N dangling bond (backed by three Ga) with added OH near the interface of Al2O3 on GaN(0001), Al2O3/GaN interface 2, nitrogen-polar (000-1) orientation of the GaN, 1.3 Å into the GaN
functional: DFT (r2SCAN)
remark: one site in one model; the site was built around H, so may be tight; a lower structure may be missing; its depth differs with its charge; not checked against measurements
ΔE of passivation with O2 and H2 molecular references at EF = E_midgap(GaN), negative = exothermic: -1.32 eV
passivation ΔE (exothermic negative) for reaction with H2O giving off 1/2 H2, Fermi level at gap center of GaN: 1.17 eV